DFT results

ThCr2Si2-type YIr2Si2 by DFT (PBEsol) → net spin moment 0.00 μB per atom